DFT results

* Al3 Co2 Ti1(110) slab in P4/mmm, No. 123, 6.0 Å slab: MACE-MPA-0 (machine-learned potential) surface energy 1.9 J/m2
* Ga1 Nb1 Zn1(001) slab in P4/nmm, No. 129, 13.6 Å slab: PET-OMat-S (machine-learned potential) surface energy 1.6 J/m2
* C1 Ga2 Ta4(100) slab in Pbam, No. 55, 7.2 Å slab: MACE-MPA-0 (machine-learned potential) surface energy 2.0 J/m2
* Hg1 P1 Sb1 Sn3(010) slab in P21/m, No. 11, 6.0 Å slab: r2SCAN (remark: doubtful: it includes the strain energy of another functional's geometry) surface energy 0.3 J/m2
* As1 Ga1 S1 Zn1(11-20) slab in R3m, No. 160, 13.7 Å slab: PBEsol surface energy 0.6 J/m2
* Cd1 Ge1 S4 Tl2(001) slab in I-42m, No. 121, 9.7 Å slab: SevenNet-l3i5 (machine-learned potential) surface energy 0.5 J/m2
* C1 Ge1 Si2(100) slab in Fmm2, No. 42, 5.2 Å slab: HSE06 (remark: doubtful: it includes the strain energy of another functional's geometry) surface energy 1.3 J/m2
* TiNb2Ru6Al3 in Immm, (001) surface, 12.9 Å film: HSE12s (remark: doubtful: it includes the strain energy of another functional's geometry) surface energy 2.9 J/m2
* Ge1 Ni1 Zr1(010) slab in Pnma, No. 62, 3.9 Å slab: PBEsol surface energy 2.1 J/m2
* B1 sodium hydride(001) slab, 14.3 Å slab: PET-OMAD-S (machine-learned potential) surface energy 0.2 J/m2
* Heusler UNi2In(110) slab, 6.8 Å slab: PBEsol surface energy 1.5 J/m2
* Mo8 W1(101) slab in I4/mmm, No. 139, 8.9 Å slab: PET-OMat-S (machine-learned potential) surface energy 3.1 J/m2
* Al2 Mo4 Ta1 W1(11-20) slab in R-3m, No. 166, 11.1 Å slab: EAM (force field) surface energy 1.7 J/m2
* Hf1 In2(001) slab in I41/amd, No. 141, 20.1 Å slab: r2SCAN+SOC (remark: doubtful: it includes the strain energy of another functional's geometry) surface energy 1.2 J/m2
* Y3Au2Ag3 in P-62m, (10-10) surface, 19.1 Å film: r2SCAN+SOC (remark: doubtful: it includes the strain energy of another functional's geometry) surface energy 1.4 J/m2
* Ca1 N6 Zr5(010) slab in C2/m, No. 12, 9.7 Å slab: LDA (remark: doubtful: it includes the strain energy of another functional's geometry) surface energy 3.6 J/m2
* N4 Nb3 V1(11-20) slab in P3m1, No. 156, 4.7 Å slab: PET-OMAD-S (machine-learned potential) surface energy 1.3 J/m2
* Ti4Mo in I4/m, (110) surface, 10.1 Å film: HSE06 (remark: doubtful: it includes the strain energy of another functional's geometry) surface energy 1.7 J/m2
* Pd1 Pt1 Zn4(100) slab in C2/m, No. 12, 12.2 Å slab: r2SCAN surface energy 1.0 J/m2
* Ag5 Cu1(110) slab in P4/mmm, No. 123, 6.0 Å slab: PBEsol surface energy 1.2 J/m2
* Ru1 Sc1 Si1(10-10) slab in P-62m, No. 189, 11.9 Å slab: PBEsol surface energy 2.4 J/m2
* Sc3AsS2 in P-3m1, (10-10) surface, 6.4 Å film: HSE06 (remark: doubtful: it includes the strain energy of another functional's geometry) surface energy 1.2 J/m2
* Mo1 N6 Sc5(010) slab in C2/m, No. 12, 4.7 Å slab: PBEsol surface energy 2.9 J/m2
* La5RuSn2 in Pbam, (010) surface, 12.5 Å film: PBEsol surface energy 0.9 J/m2
* B2 C2 Y1(101) slab in I4/mcm, No. 140, 8.5 Å slab: r2SCAN+D3(BJ) surface energy 2.0 J/m2
* Al2 Mo1 N2 Zr3(11-20) slab in P3m1, No. 156, 4.8 Å slab: r2SCAN+D3(BJ)-ATM surface energy 2.0 J/m2
* Cu2 Pt3(10-11) slab in R-3m, No. 166, 9.4 Å slab: HSE06 (remark: doubtful: it includes the strain energy of another functional's geometry) surface energy 2.1 J/m2
* As1 In2 N1(110) slab in Pmc21, No. 26, 6.7 Å slab: HSE06 (remark: doubtful: it includes the strain energy of another functional's geometry) surface energy 0.5 J/m2
* Br6 Li2 Rb1 Sb1(10-10) slab in R-3, No. 148, 7.9 Å slab: HSE06 (remark: doubtful: it includes the strain energy of another functional's geometry) surface energy 0.1 J/m2
* Co2 Ga4 Ir1 Ni1(11-20) slab in R-3m, No. 166, 10.3 Å slab: r2SCAN surface energy 1.4 J/m2
* Au1 Ga1 Sr4(110) slab in P4/mmm, No. 123, 10.9 Å slab: PET-OMat-S (machine-learned potential) surface energy 0.3 J/m2
* Hf1 Pd1 Si1(10-10) slab in P-62m, No. 189, 13.2 Å slab: rev-vdW-DF2 (remark: doubtful: it includes the strain energy of another functional's geometry) surface energy 2.2 J/m2